| Compound | Case | Method | Remark | Thermochemical threshold Eth(0 K) [eV] |
|---|---|---|---|---|
| gas-phase dissociative electron attachment e⁻ + Hf(OMe)3(OSiMe3) → Hf(OMe)2(OSiMe3)⁻ + OCH3 | - | B2GP-PLYP-D3(BJ)//ωB97X-D3(BJ) | not checked against measurements | 4.74 |
| the gas-phase ion-pair formation e⁻ + Rh(NMe2) → Rh⁻ + NMe2⁺ (rearranged) + e⁻ | - | ωB97M-V//ωB97X-D3(BJ) | not checked against measurements; an atom's spin-orbit lowering may be too small | 7.06 |
| gas-phase ion-pair formation e⁻ + InCl2(hfac) → InCl(hfac)⁺ + Cl⁻ + e⁻ | hfac: hexafluoroacetylacetonato | B2GP-PLYP-D3(BJ)//ωB97X-D3(BJ) | not checked against measurements | 8.03 |
| gas-phase dissociative electron attachment e⁻ + CoCp(C2Me2)(CO) → Co(C2Me2)(CO)⁻ + Cp | C2Me2: 2-butyne | ωB97M-V//ωB97X-D3(BJ) | not checked against measurements; the double hybrid and the other functionals disagree; a ground state's spin is unsure | 2.32 |
| the gas-phase dissociative ionization e⁻ + NbPhF4 → NbF4 + Ph⁺ + 2 e⁻ | - | r²SCAN-D4//ωB97X-D3(BJ) | not checked against measurements | 11.04 |
| gas-phase dissociative electron attachment e⁻ + Fe(dmbd)(CO)3 → Fe(CO)3⁻ + dmbd | dmbd: 2,3-dimethylbutadiene | ωB97M-V//ωB97X-D3(BJ) | not checked against measurements; the double hybrid and the other functionals disagree; a ground state's spin is unsure | 1.08 |
| gas-phase dissociative electron attachment e⁻ + As(NEtMe)2(OH) → As(NEtMe)(OH)⁻ + NEtMe | - | B2GP-PLYP-D3(BJ)//ωB97X-D3(BJ) | not checked against measurements | 1.75 |
| the gas-phase dissociative ionization e⁻ + YH(NMe2)2 → Y(NMe2)2 + H⁺ + 2 e⁻ | - | ωB97M-V//ωB97X-D3(BJ) | not checked against measurements | 16.62 |
| gas-phase dissociative electron attachment e⁻ + PdCpH → PdH + Cp⁻ | - | ωB97M-V//ωB97X-D3(BJ) | not checked against measurements | 0.13 |
| gas-phase dissociative ionization e⁻ + Ti(OMe)4(AsH3) → Ti(OMe)4 + AsH3⁺ + 2 e⁻ | - | r²SCAN-D4//ωB97X-D3(BJ) | not checked against measurements | 9.82 |
| gas-phase dissociative ionization e⁻ + SeCl(NEt2) → Se(NEt2) + Cl⁺ + 2 e⁻ | - | ωB97M-V//ωB97X-D3(BJ) | not checked against measurements | 15.53 |
| gas-phase dissociative electron attachment e⁻ + Ti(vinyl)(NMe2)3 → Ti(NMe2)3 + C2H3⁻ | - | B2GP-PLYP-D3(BJ)//ωB97X-D3(BJ) | not checked against measurements | 2.79 |
| gas-phase dissociative electron attachment e⁻ + GaCl2(hfac) → GaCl(hfac) + Cl⁻ | hfac: hexafluoroacetylacetonato | PBE0-D3(BJ)//ωB97X-D3(BJ) | not checked against measurements | 0.81 |
| gas-phase ion-pair formation e⁻ + BCl2(iPr-amd) → BCl(iPr-amd)⁺ + Cl⁻ + e⁻ | iPr-amd: N,N'-diisopropylacetamidinato | PBE0-D3(BJ)//ωB97X-D3(BJ) | not checked against measurements | 6.16 |
| gas-phase dissociative electron attachment e⁻ + WMe5 → WMe4 + CH3⁻ | - | CCSD(T)//ωB97X-D3(BJ) | not checked against measurements | 1.74 |
| gas-phase dissociative ionization e⁻ + Cu(nacnac)(SMe2) → Cu(nacnac)⁺ + Me2S + 2 e⁻ | nacnac: N,N'-dimethyl-2,4-pentanediiminato | ωB97M-V//ωB97X-D3(BJ) | not checked against measurements | 7.59 |
| gas-phase ion-pair formation e⁻ + SeH(NMe2) → SeH⁻ + NMe2⁺ (rearranged) + e⁻ | - | B2GP-PLYP-D3(BJ)//ωB97X-D3(BJ) | not checked against measurements | 5.67 |
| gas-phase dissociative ionization e⁻ + Fe(iPr-amd)2 → Fe(iPr-amd) + iPr-amd⁺ (rearranged) + 2 e⁻ | iPr-amd: N,N'-diisopropylacetamidinato | B2GP-PLYP-D3(BJ)//ωB97X-D3(BJ) | not checked against measurements; a ground state's spin is unsure | 9.82 |
| the gas-phase dissociative ionization e⁻ + Ga(NMe2)2 → Ga(NMe2) + NMe2⁺ (rearranged) + 2 e⁻ | - | ωB97M-V//ωB97X-D3(BJ) | not checked against measurements | 6.71 |
| gas-phase ion-pair formation e⁻ + Ti(SiH3)(NMe2)3 → Ti(SiH3)(NMe2)2⁻ + NMe2⁺ (rearranged) + e⁻ | - | B2GP-PLYP-D3(BJ)//ωB97X-D3(BJ) | not checked against measurements | 8.94 |
| gas-phase ion-pair formation e⁻ + Cu(OH)(iPr-amd) → Cu(OH)⁻ + iPr-amd⁺ (rearranged) + e⁻ | iPr-amd: N,N'-diisopropylacetamidinato | ωB97M-V//ωB97X-D3(BJ) | not checked against measurements | 7.38 |
| the gas-phase dissociative electron attachment e⁻ + SbH2(NEt2) → SbH(NEt2)⁻ + H | - | PBE0-D3(BJ)//ωB97X-D3(BJ) | not checked against measurements | 1.47 |
| gas-phase dissociative electron attachment e⁻ + Sc(SMe)3 → Sc(SMe)2 + SMe⁻ | - | r²SCAN-D4//ωB97X-D3(BJ) | not checked against measurements | 2.07 |
| the gas-phase ion-pair formation e⁻ + NbF5(SMe2) → NbF4(SMe2)⁺ + F⁻ + e⁻ | - | r²SCAN-D4//ωB97X-D3(BJ) | not checked against measurements | 9.09 |
| gas-phase DEA of the β-diketonate compound Mn(OH)(acac) to neutral Mn(OH) plus the free acetylacetonate anion | acac: acetylacetonato | r²SCAN-D4//ωB97X-D3(BJ) | not checked against measurements | 1.61 |
| gas-phase dissociative ionization e⁻ + Se(OiPr)2 → Se(OiPr)⁺ + OiPr + 2 e⁻ | - | B2GP-PLYP-D3(BJ)//ωB97X-D3(BJ) | not checked against measurements | 10.79 |
| gas-phase dissociative electron attachment e⁻ + As(NH2)(NHtBu)2 → As(NH2)(NHtBu)⁻ + NHtBu | - | r²SCAN-D4//ωB97X-D3(BJ) | not checked against measurements | 1.85 |
| gas-phase dissociative ionization e⁻ + BMe2(Me-amd) → BMe(Me-amd)⁺ + CH3 + 2 e⁻ | Me-amd: N,N'-dimethylacetamidinato | ωB97M-V//ωB97X-D3(BJ) | not checked against measurements | 8.44 |
| gas-phase dissociative ionization e⁻ + NiMe2(cod) → NiMe(cod) + CH3⁺ + 2 e⁻ | cod: 1,5-cyclooctadiene | B2GP-PLYP-D3(BJ)//ωB97X-D3(BJ) | not checked against measurements; spin-contaminated | 12.19 |
| gas-phase dissociative ionization e⁻ + Y(NH2)(OiPr)2 → Y(OiPr)2⁺ + NH2 + 2 e⁻ | - | PBE0-D3(BJ)//ωB97X-D3(BJ) | not checked against measurements | 9.18 |
| gas-phase dissociative electron attachment e⁻ + SbCl2(OiPr) → SbCl2⁻ + OiPr | - | r²SCAN-D4//ωB97X-D3(BJ) | not checked against measurements; a ground state's spin is unsure | 1.30 |
| the gas-phase dissociative ionization e⁻ + Hf(NMe2)3(O2CH) → Hf(NMe2)2(O2CH) + NMe2⁺ (rearranged) + 2 e⁻ | - | r²SCAN-D4//ωB97X-D3(BJ) | not checked against measurements | 9.96 |